DFT results

crystal	case	theory	remark	O 1s binding energy shift in the initial-state approximation, relative to the O mean in the pristine film [eV]	initial-state O 1s core-level binding energy shift relative to the same atom in the defect-free structure [eV]
amorphous InGaZnO₄ (a-InGaZnO₄)	O atom (bonded to 1 In and 3 Zn; 3.25 Å from the defect) at an O vacancy (charge +2; the missing O was bonded to 1 In and 3 Zn; nearest metals Zn at 2.0 Å, In at 2.2 Å, Zn at 2.4 Å, Zn at 2.7 Å and Zn at 3.3 Å)	r²SCAN	not checked against measurements; a learned potential made the glass; includes a lasting rearrangement of the glass; without the cell's charged background, about 0.2 eV higher per unit of positive charge; with the core hole its sign may differ	0.34	0.23